Crystal & Symmetry & System & Theory & Remark & Result \\
\hline
uncovered (111) face of rhodium & - & O atom (bonded to H and C, and to Rh of the surface) of intact adsorbed CF3COOH, adsorbed at a surface density of 1.01 × 10¹⁴ per cm² & r2SCAN ΔSCF on r2SCAN+rVV10 geometries & its lab check passed, but had no case like this & Fermi-referenced O 1s XPS binding energy calibrated to a single measured peak 532.36 eV \\
CH3C(CH2)C(CH3)CH3_ads on ruthenium (0001) & - & - & r2SCAN+rVV10//rev-vdW-DF2 & the same calculation in rev-vdW-DF2 missed its lab check & formation energy relative to CH4(g) and H2(g) 3.52 eV \\
alpha-quartz SiO2 & #154 & As-on-Si substitution adjacent to an Al-on-Si substitution, charge -1, spin 1/2, about C1 symmetry, nucleus: O with 1 Si at 1.61 Å and 1 As at 1.75 Å, 1.75 Å from the atom with the most spin & PBEsol on HSE06 geometries & this charge is never the stable one & isotropic hyperfine parameter a for ¹⁷O -34.2 MHz; b(¹⁷O) in A∥ = a + 2b -7.85 MHz; ¹⁷O CQ -7.15 MHz; Voronoi spin population of the atom 0.047 electrons \\
P42/nmc HfO2 containing 3.12 cation% Al, 3.12 cation% Gd and compensating vacancies on 1.56% of O sites & - & fully relaxed Hf30AlGdO63 supercell, one special quasi-random structure & LDA & not checked against measurements; the tetragonal cell is distorted, and is tetragonal only on average & smallest pseudocubic lattice constant 5.021 Å; intermediate pseudo-cubic cell parameter 5.028 Å; longest cell edge in the pseudocubic setting 5.120 Å \\
atomic O adsorbed on Mo(110) precovered with 10.7 F per nm² & - & 1.12 nm² cell & rev-vdW-DF2 & the layer has a lower arrangement that the search missed & d(O_ads–Mo_surf), shortest 2.00 Å \\
periclase (MgO) & - & Gd-on-Mg substitution, 1E20 defects/cc, defect charge +1, free-carrier scattering off & PBEsol (partly with r2SCAN force constants) + T-matrix and Boltzmann transport & the same calculation in r2SCAN missed its lab check on dopants that give free carriers; the defect's scattering is probably a little low & LTC at 300 K with the defect modelled solely by changes in interatomic force constants 43.5 W/m·K \\
clean RuAl(110) & - & surface Ru atom (bonded to 6 Al and 4 Ru, and to Cl of the adsorbate; 0.1 Å above the adsorbate-free surface's top heavy atom; one of 4 alike) beside reacted Cl2 (split into 2 × Cl (on Al and Ru)), adsorbed at a surface density of 1.00 × 10¹⁴ per cm² & r2SCAN ΔSCF on r2SCAN+rVV10 geometries & its lab check passed, but had no case like this; its calibration, in a metal, may not carry over; other products may be lower & Fermi-referenced Ru 3d5/2 XPS binding energy calibrated to a single measured peak 278.66 eV \\
gas-phase reaction Ir(iPr-amd)(CO)2 + NH3 → Ir(NH2)(CO)2 + HiPr-amd & - & iPr-amd: N,N'-diisopropylacetamidinato & ωB97M(2)//PBE0-D3(BJ) & not checked against measurements & enthalpy change of the reaction at 298 K 146.8 kJ mol⁻¹ \\
nitrogen substituting for oxygen in amorphous In2O3 & - & in place of an O atom that had three In neighbors at 2.09, 2.10 and 2.17 Å, Fermi level at the bottom of the conduction band, with 1/2 N2 and 1/2 O2 as references & HSE06 (relaxed in HSE06) & a learned potential made the glass; not checked against measurements, and a related check on crystals missed; one site in one model & formation energy in charge state +1 5.51 eV; formation energy in charge state 0 4.43 eV; formation energy in charge state -1 4.71 eV \\
FSG dielectric (SiOF) with [F] = 7 at.% (Si36F8O68) & - & one HCl molecule, guest in the most stable position of one cell, its centre 3.09 Å from the nearest atom of the empty glass, nearest guest–host pair H–O at 2.14 Å & r2SCAN+rVV10 & not checked against measurements; the glass is a bond-switching model & solution energy (relative to the free gas, negative if bound) -0.41 eV; zero-point vibrational energy (ZPVE) correction to the solution energy 0.05 eV \\
Hf(MeCp)2Me(OMe) adsorbed on hydroxylated monoclinic HfO2(-111), with 2.3 terminal OH and 2.3 bridging OH per nm² & - & undissociated, 0.76 molecules/nm² & r2SCAN+rVV10 & - & total Bader charge summed over the adsorbate atoms, net of nuclear charge 0.05 e; vacuum-level change caused by the adsorbate -0.63 eV \\
3C-SiC (F-43m) at a substitutional N doping level of 7.6×10²⁰/cm³ (1.56% of C sites) & - & periodic dopants in charge state q = 0, undoped lattice parameters from r2SCAN & r2SCAN & not checked against measurements & difference in Fermi level depth in the conduction band (with SOC minus without, undoped host, rigid bands, equal electron count) 0.000 eV \\
clean TiN(100) & - & reaction BuCCH → C6H9* + H* (by C-H scission, with the H going to the surface's N; BuCCH = 1-hexyne), supercell area of 1.16 nm² & optB88-vdW//r2SCAN+rVV10 & r2SCAN+rVV10 missed its lab check on barriers & ETS − EIS, with the adsorbed state as initial state (IS) 1.07 eV; energy of the transition state with respect to the separated reactants 0.07 eV \\
a-SiC:H with 42 at.% H (modeled as Si40C44H60) & - & reaction Si-Si + H2 → Si-H + H-Si of one molecule with one Si-Si bond, one site selected for a low-lying transition state, d(Si–Si) = 2.4 Å, attacked Si with 3 C and 1 Si neighbors, leaving Si with 3 C and 1 Si, ∠ at the latter = 96°, 101° and 118° from this bond & PBE0-D3(BJ) on r2SCAN+rVV10 geometries & barely checked against measurements; the glass is a bond-switching model; other bonds change too; probably about 0.2 eV too low, to judge by coupled cluster on molecules; the highest of 2 saddles & barrier height ΔE‡ relative to the infinitely separated molecule and glass 1.93 eV; E_act with respect to the molecule's most favorable state next to the bond 2.06 eV \\
an isolated pair of neutral Mo and Hf atoms & - & lowest electronic state found, spin-unrestricted & scalar-relativistic ωB97M-V & unlike r2SCAN's & N↑ − N↓ at 1.6 Å separation 0.00 \\
gaseous NbF5(C2H4) & - & name: (ethylene)pentafluoroniobium & r2SCAN-D4//ωB97X-D3(BJ) & not checked against measurements; DFT may falsely share the charge between the ion's pieces & AIE (cation is a loosely bound fragment complex) 9.88 eV \\
gas-phase dissociative ionization e⁻ + MoOCl(OEt) → MoCl(OEt)⁺ + O + 2 e⁻ & - & - & r2SCAN-D4//ωB97X-D3(BJ) & not checked against measurements & Eth (thermochemical, 0 K) 14.03 eV \\
diamond cubic Si & Fd-3m & Mn on Si's site, charge +1, spin 1, about Td symmetry & r2SCAN on HSE06 geometries & may be spin-contaminated & total spin population on the Mn atoms 3.70 electrons; total spin population on the Si atoms -1.70 electrons \\
NO on an otherwise clean Pt(111) surface & - & undissociated, 0.94 molecules/nm² & RPBE & the same calculation in r2SCAN+rVV10 missed its lab check & E_ads (negative for stable adsorption) -1.42 eV \\
non-crystalline InGaZnO4 & - & In atom (bonded to 6 O; to 5 O without the defect; 2.73 Å from the defect) at an O vacancy holding two H (charge 0; as one H on metal and a hydroxyl; the missing O was bonded to 3 In; nearest metals In at 2.0 Å, In at 2.1 Å, In at 2.3 Å, Zn at 3.0 Å and Zn at 3.2 Å) & r2SCAN & such values missed their lab check, which had only other elements; a learned potential made the glass; it may ionize in a larger cell; includes a lasting rearrangement of the glass & C_Q(¹¹⁵In) 306 MHz; quadrupolar asymmetry parameter ηQ 0.49 \\
In-Ga-O in the amorphous phase (In:Ga at. ratio 3:1) & - & In atom (bonded to 6 O at 2.09 to 2.39 Å), no defects, quench #1 & HSE06 on r2SCAN geometries & such values missed their lab check, which had only other elements; a learned potential made the glass & C_Q(¹¹⁵In) 313 MHz \\
amorphous In-Ga oxide (In:Ga = 1:2) & - & Ga atom (neighbours O at 1.92, 1.96, 1.98, 2.00, 2.00 and 2.05 Å; nearest metal Ga at 2.86 Å; 4.53 Å from the defect) at an O vacancy (charge +1; the missing O was bonded to 2 In and 1 Ga; nearest metals Ga at 1.9 Å, In at 2.1 Å, In at 2.7 Å, Ga at 3.5 Å and Ga at 3.5 Å) & r2SCAN & not checked against measurements; a learned potential made the glass; this method's Ga and In couplings were 30 to 70% too small in two measured radicals; the isotropic part lacks core polarization; this form is never the stable one in HSE06 & Ga-69 isotropic HFCC 29.8 MHz; principal value of A(⁶⁹Ga) with the smallest magnitude 28.9 MHz; principal ⁶⁹Ga hyperfine coupling constant of intermediate magnitude 29.0 MHz; principal ⁶⁹Ga HFCC (largest in magnitude) 31.6 MHz \\
single Ru adatom on the Ta(110) surface alloy with 25 at.% Ir in the outermost layer & - & - & transition-state theory on r2SCAN+rVV10 & not checked against measurements; the added element's arrangement is assumed & hopping rate per path in the easiest direction at 25 °C 0.0027 s⁻¹; hopping rate per path in the easiest direction at 100 °C 2.8 s⁻¹; hopping rate per path in the easiest direction at 250 °C 7800 s⁻¹; hopping rate per path in the easiest direction at 400 °C 630000 s⁻¹ \\
reaction dmap* + N2H4* → Hdmap* + NH2NH* on Cu(111) & - & Hdmap: 1-dimethylamino-2-propanol, dmap: 1-dimethylamino-2-propoxide & RPBE//rev-vdW-DF2 & not checked against measurements & energy change of the surface reaction, each species adsorbed on its own 0.30 eV \\
polar o-phase (Pca21) Hf0.5Zr0.5O2 (001) film with 6 layers of metal ions and vacuum on both sides & - & each surface takes up 2 H2O per 26 Å² cell, polar direction c, Hf and Zr ordered in alternate layers, face polarities refer to the film as cut & r2SCAN+rVV10 & not checked against measurements; the film left that phase as it relaxed, and what it became depends on the search & mean d(M–O_2c) at the P⁻ surface 2.01 Å; mean Bader charge qB of oxygen with 2 cation neighbours at the negatively polarised face -1.26 e; mean d(M–O_4c) at the P⁻ surface 2.18 Å; mean Bader charge qB of oxygen with 4 cation neighbours at the negatively polarised face -1.36 e; average bond length of OH coordinated to 1 cation on the negatively polarized surface 2.10 Å; mean q_Bader of OH bound to 1 cation (P− surface) -0.67 e \\
rearranged form of bare β-Ga2O3(010), after adsorbing 2.9 HCl per nm² & - & reaction HCl(g) → HCl(surface, split or whole), 1.37 nm² cell & RPBE//r2SCAN+rVV10 & not checked against measurements & mean ΔE_rxn from zero up to this coverage -1.78 eV; avg. reaction energy, initial coverage 0.7 nm⁻², final coverage as stated -1.93 eV \\
O-vacancy defect near the interface of an amorphous Al2O3 film on amorphous InGaZnO4 & - & z = 0.2 Å into amorphous InGaZnO4, with z = 0 at interface 1 & HISS & one site in one model; one charge is only metastable; the glass itself may hold the carrier; a lower structure may be missing; the same calculation in HSE06 missed its lab check & Et − Ev (+2/+1), a-InGaZnO4 3.95 eV \\
gas-phase dissociative ionization e⁻ + SnH2Me2 → SnH2Me⁺ + CH3 + 2 e⁻ & - & - & CCSD(T)//ωB97X-D3(BJ) & not checked against measurements & Eth (thermochemical, 0 K) 10.09 eV \\
CoSi2 & #225 & Ta-on-Co substitution & r2SCAN & not checked against measurements & solution energy of Ta relative to bulk Ta and bulk Co 2.91 eV \\
a regular Si-Si bond with added 2 H near the interface of SiO2 on Si(001) (model 2) & - & 1.9 Å into the Si from interface 1 & r2SCAN & one site in one model; not checked against measurements & total binding energy with respect to 2 isolated H atoms (positive = stable), with the charge state held at +2 4.67 eV; total binding energy with respect to 2 isolated H atoms (positive = stable), with the charge state held at +1 4.45 eV \\
As2Se3 & #12 & N-on-Se substitution, at the 4i position with 3 As nearest neighbours at 2.59 Å on average & r2SCAN+rVV10 with HSE06 band edges + a hydrogenic model with r2SCAN's band mass & this method missed its lab check & acceptor ionization energy (0/1-) 0.00 eV; (0/1-) level's depth below the conduction band minimum 1.06 eV \\
TaN & P-6m2 & randomly placed Si atoms on Ta sites, 2.9 per 100 lattice sites, or 6% of the Ta sites & LDA on PBEsol geometries & - & electronic density of states at the Fermi energy, N(EF) 0.10 states/(eV atom) \\